Crystal  Space group  Case  Method  Remark  Result
4H-SiC(0001), with one OH on each top Si atom  -  band of the Si-O stretch of OH bonded to Hf and Si (2 modes per cell) at the reacting site after the step O-H* + HfCl4 → O-HfCl3* + HCl, 1.0 nm² cell  DFT-PBEsol  an idealized termination; the product may have lower forms  harmonic wavenumber (intensity-weighted mean) 758 cm-1
(0001)-oriented β-Si$_3$N$_4$ with 6.0 NH$_2$ and 6.0 NH surface species per nm²  -  band of the Hf-N stretch of NH2 bonded to Hf (mixed with the rock of CH3 bonded to N; 2 modes per cell) at the reacting site before the step N-Hf(NH2)(NMe2)2* + NH3 → N-Hf(NH2)2(NMe2)* + HNMe2 (earlier: Hf(NMe2)4 binds at N-H and loses NMe2 as HNMe2, then NH3 replaces the grafted group's NMe2 with NH2, releasing HNMe2), slab model with a cell area of 1.5 nm²  DFT-PBEsol  such values missed their lab check in r2SCAN+rVV10; less sure, as it couples to atoms that were held  harmonic wavenumber (intensity-weighted mean) 511 cm-1
monoclinic ZrO$_2$  -  C-for-O substitution next to a Ca-for-Zr substitution (C$_{O}$–Ca$_{Zr}$), charge +4, at a 3-fold site of O, C1 symmetry, local vibrational mode: the highest of 4  RPBE at r²SCAN's lattice  its lab check passed, but had no case like this  harmonic wavenumber 1505 cm-1
Si$_{0.5}$Ge$_{0.5}$(100) with OH at each dimer's Si site and H at its Ge site, arranged on alternate sides of the dimer row  -  band of the Si-O stretch of OH bonded to Si (mixed with the bend of OH bonded to Si; motion of the slab's own bonds; the higher in wavenumber of 2 such; 2 modes per cell) at the reacting site before the step O-H* + SiMe3(NMe2) → O-SiMe3* + HNMe2, slab model with a cell area of 1.2 nm²  r²SCAN+rVV10  one random arrangement of the alloy  harmonic wavenumber (intensity-weighted mean) 886 cm-1
theta-Al$_2$O$_3$  -  Si-for-Al substitution next to interstitial H (Si$_{Al}$–H$_{i}$), charge 0, C1 symmetry, local vibrational mode: the highest of 3, mainly a stretch of Si-H  PBEsol at r²SCAN's lattice  -  harmonic wavenumber 2138 cm-1
otherwise hydrogen-terminated Si(110) surface  -  band of the bend of SiH bonded to three Si (4 modes per cell) beside the reacting site before the step Ge2H6(g) → GeH3* + GeH3* (at two bonded surface atoms (bare Ge and bare Ge)), slab model with a cell area of 1.3 nm²  rev-vdW-DF2  -  harmonic wavenumber (intensity-weighted mean) 603 cm-1
Ir(111), with a quarter layer of O in fcc hollows (2×2)  -  gain peak (mostly the antisymmetric deformation of CH3 bonded to Pt) in the infrared difference spectrum (after less before, reacting groups only, field normal to the surface, 20 cm-1 line width) of the step Pt(MeCp)Me3 → C9H15Pt* + H* (Pt(MeCp)Me3 dissociates at a C-H bond of the ring's methyl), slab model with a cell area of 1.0 nm²  r²SCAN+rVV10  such values missed their lab check in r2SCAN+rVV10; the product may have lower forms  harmonic wavenumber 1456 cm-1
GaN(10$\bar{1}$0) with NH$_2$ and H coadsorbed one per site on all first-layer Ga and N atoms respectively  -  band of the rock of CH3 bonded to Si (the 3rd highest in wavenumber of 3 such; one mode per cell) at the reacting site after the step N-H* + SiMe3(NMe2) → N-SiMe3* + HNMe2, slab model with a cell area of 1.0 nm²  DFT-PBEsol  another conformer than in r2SCAN+rVV10; the product may have lower forms  harmonic wavenumber 641 cm-1
amorphous SiO$_2$ with a surface OH density of 4.1 nm⁻²  -  band of the rock of CH3 bonded to C (mixed with the rock of CH2 bonded to C and O; the 3rd highest in wavenumber of 3 such; one mode per cell) at the reacting site after the step O-H* + SiMe3(OEt) → O-SiMe2(OEt)* + CH4, slab model with a cell area of 1.5 nm²  rev-vdW-DF2  such values missed their lab check in r2SCAN+rVV10; one small patch, and a learned potential made the glass; the product may have lower forms  harmonic wavenumber 779 cm-1
AlN(10$\bar{1}$0) with OH and H coadsorbed one per site on all first-layer Al and N atoms respectively  -  band of the torsion of OH bonded to Al (one mode per cell) at the reacting site after the step O-H* + SiMe3(NMe2) → O-SiMe3* + HNMe2, slab model with a cell area of 0.9 nm²  DFT-PBEsol  the product may have lower forms; less sure, as it couples to atoms that were held  harmonic wavenumber 629 cm-1
bare Cu(111)  -  band of the umbrella of CH3 bonded to Si (3 modes per cell) at the reacting site after the step SiMe3(NMe2) → SiMe3* + NMe2*, 0.9 nm² cell  rev-vdW-DF2  such values missed their lab check in r2SCAN+rVV10; the product may have lower forms  harmonic wavenumber (intensity-weighted mean) 1218 cm-1
amorphous InGaZnO$_4$ with a surface OH density of 6.9 nm⁻²  -  band of the Si-O stretch of O bonded to Ga and Si (mixed with the Ga-O stretch of O bonded to Ga and Si; one mode per cell) at the reacting site before the step O-H* + O-SiH3* → (O)2SiH2* + H2 (earlier: SiH3(NiPr2) binds at O-H and loses NiPr2 as HNiPr2), slab model with a cell area of 1.2 nm²  r²SCAN+rVV10  such values missed their lab check in r2SCAN+rVV10; one small patch, and a learned potential made the glass  harmonic wavenumber 1019 cm-1; harmonic wavenumber with D in place of H 1008 cm-1
pristine Al(111) slab  -  band of the antisymmetric C-H stretch of CH3 bonded to N (4 modes per cell) at the reacting site after the step SiMe3* → SiMe2* + Me* (earlier: SiMe3(NMe2) dissociates at its bond to NMe2), slab model with a cell area of 1.1 nm²  rev-vdW-DF2  such values missed their lab check in r2SCAN+rVV10; the product may have lower forms  harmonic wavenumber (intensity-weighted mean) 2971 cm-1
hydroxylated MgO(111) at a bridging-OH coverage of 13.1 per nm²  -  band of the symmetric Hf-N stretch of N bonded to two C and Hf (one mode per cell) at the reacting site after the step O-H* + Hf(NMe2)4 → O-Hf(NMe2)3* + HNMe2, slab model with a cell area of 0.9 nm²  DFT-PBEsol  such values missed their lab check in r2SCAN+rVV10; the product may have lower forms; less sure, as it couples to atoms that were held  harmonic wavenumber 498 cm-1
ZnTe  -  Te monovacancy next to interstitial H (V$_{Te}$–H$_{i}$), charge +1, C2v symmetry, local vibrational mode: the highest of 4 found about its light atoms, an asymmetric Zn-H-Zn stretch  DFT-r2SCAN  rough, as the stretch pulls hard on its neighbours  harmonic wavenumber 1088 cm-1; harmonic wavenumber (64-site cell, one k-point) 1079 cm-1; harmonic wavenumber (D in place of the defect's H) 771 cm-1
InP  -  Mg-for-In substitution next to an O-for-P substitution (Mg$_{In}$–O$_{P}$), charge 0, C3v symmetry, local vibrational mode: the 4th highest of 4, 2-fold degenerate, in a phonon gap  DFT-r2SCAN  its lab check passed, but had no case like this  harmonic wavenumber 202 cm-1; harmonic wavenumber (¹⁸O in place of ¹⁶O at the defect's O) 200 cm-1; harmonic wavenumber (²⁶Mg in place of ²⁴Mg at the defect's Mg) 199 cm-1
bare anatase (101) face of TiO$_2$  -  band of the Mo-O stretch of O bonded to Mo and two Ti (mixed with the symmetric Mo-O stretch of O bonded to Mo and Ti; one mode per cell) at the reacting site after the step MoO2Cl* → MoO2* + Cl* (earlier: MoO2Cl2 dissociates at its bond to Cl), slab model with a cell area of 1.2 nm²  rev-vdW-DF2  such values missed their lab check in r2SCAN+rVV10; the product may have lower forms; less sure, as it couples to atoms that were held  harmonic wavenumber 692 cm-1
cubic Y$_2$O$_3$  -  Al-for-Y substitution next to a N-for-O substitution (Al$_{Y}$–N$_{O}$), charge 0, C1 symmetry, local vibrational mode: the highest of 2  DFT-r2SCAN  its lab check passed, but had no case like this; may lie within the host's longitudinal optical band  harmonic wavenumber 645 cm-1; harmonic wavenumber (¹⁵N in place of ¹⁴N at the defect's N) 645 cm-1
o-HfO$_2$  Pca2$_1$, #29  C-for-O substitution next to a Zr-for-Hf substitution (C$_{O}$–Zr$_{Hf}$), charge +1, at a 4-fold site of O, C1 symmetry, local vibrational mode: the only one, mainly a stretch of O-C  DFT-r2SCAN  its lab check passed, but had no case like this  harmonic wavenumber 927 cm-1; harmonic wavenumber (¹³C in place of ¹²C at the defect's C) 905 cm-1; harmonic wavenumber (¹⁸O in place of ¹⁶O at an O 1.45 Å from the defect's C) 909 cm-1
hydroxylated (010)-oriented β-Ga$_2$O$_3$ surface with 5.8 × 10¹⁴ terminal and 5.8 × 10¹⁴ bridging OH per cm²  -  band of the Ga-O stretch of OH bonded to Ga (mixed with the antisymmetric Ga-O stretch of OH bonded to two Ga; the 3rd highest in wavenumber of 3 such; 2 modes per cell), slab model with a cell area of 1.4 nm²  DFT-PBEsol  such values missed their lab check in r2SCAN+rVV10  harmonic wavenumber (intensity-weighted mean) 458 cm-1
cubic Sc$_2$O$_3$  -  N-for-O substitution next to a Zr-for-Sc substitution (N$_{O}$–Zr$_{Sc}$), charge -2, C1 symmetry, local vibrational mode: the only one  PBEsol at r²SCAN's lattice  its lab check passed, but had no case like this; may lie within the host's longitudinal optical band  harmonic wavenumber 695 cm-1
hydroxyl-covered (0001) facet of hexagonal-phase La$_2$O$_3$ (10.0 OH/nm²)  -  band of the Hf-O stretch of OH bonded to Hf and La (one mode per cell) at the reacting site after the step O-HfCl3* + H2O → O-HfCl2(OH)* + HCl (earlier: HfCl4 binds at O-H and loses Cl as HCl), slab model with a cell area of 1.2 nm²  r²SCAN+rVV10  such values missed their lab check in r2SCAN+rVV10; one of several forms of this termination; the product may have lower forms; less sure, as it couples to atoms that were held  harmonic wavenumber 513 cm-1; harmonic wavenumber with D in place of H 516 cm-1
Ru(0001), with a quarter layer of O in hcp hollows (2×2)  -  band of the antisymmetric C-H stretch of CH3 bonded to N (the higher in wavenumber of 2 such; one mode per cell) at the reacting site after the step SiMe3(NMe2) → SiMe3* + NMe2*, 1.0 nm² cell  rev-vdW-DF2  such values missed their lab check in r2SCAN+rVV10; the product may have lower forms  harmonic wavenumber 3009 cm-1
hydroxylated bixbyite In$_2$O$_3$(111) surface with 3.4 bridging OH/nm²  -  band of the symmetric Hf-Cl stretch of Cl bonded to Hf (mixed with the antisymmetric In-O stretch of OH bonded to three In; one mode per cell) at the reacting site after the step O-H* + HfCl4 → O-HfCl3* + HCl, slab model with a cell area of 1.8 nm²  DFT-PBEsol  such values missed their lab check in r2SCAN+rVV10; the product may have lower forms; less sure, as it couples to atoms that were held  harmonic wavenumber 325 cm-1
pristine Mo(110) slab  -  band of the symmetric Si-F stretch of F bonded to Mo and Si (one mode per cell) at the reacting site before the step F* + SiF3* → SiF4 (earlier: SiF4 dissociates at its bond to F), slab model with a cell area of 1.1 nm²  r²SCAN+rVV10  such values missed their lab check in r2SCAN+rVV10  harmonic wavenumber 678 cm-1
2H-WSe$_2$  -  O-for-Se substitution next to a W monovacancy (O$_{Se}$–V$_{W}$), 2H polytype, at the measured lattice, charge -3, Cs symmetry, local vibrational mode: the 3rd highest of 4  DFT-PBEsol  may lie within the host's longitudinal optical band  harmonic wavenumber 314 cm-1